Computed values

The band of the Si-Cl stretch of Cl bonded to Si (2 modes per cell) at the reacting site after the step SiH2Cl2(g) → SiH2Cl* + Cl* (at two neighbouring top atoms (bare Si and bare Si)) on otherwise H-covered Si(111) (1.2 nm² cell) was studied in DFT-PBEsol (remark: not checked against measurements; the product may have lower forms), where its IR band intensity per simulation cell (electric field along the surface normal) equals 26 km/mol. The band of the O-H stretch of hydrogen-bonded OH bonded to two Al (the higher in wavenumber of 2 such; one mode per cell) at the reacting site before the step O-H* + HfCl4 → O-HfCl3* + HCl on amorphous Al2O3 with 7.2 OH/nm² (A_cell = 1.1 nm²) was studied in rev-vdW-DF2 (remark: not checked against measurements; one small patch, and a learned potential made the glass; other bonds also changed, which the equation doesn't show), where its IR band intensity per simulation cell (electric field along the surface normal) equals 75 km/mol.